{"formula": "Ba2Hf3O8", "sg": "C2/m, No. 12", "xc": "r²SCAN", "magnetic moment [μB/atom]": 0.00}
{"formula": "Cu2Zn3SiS6", "sg": "Cm, No. 8", "xc": "HSE", "formation energy [eV/atom]": -0.77}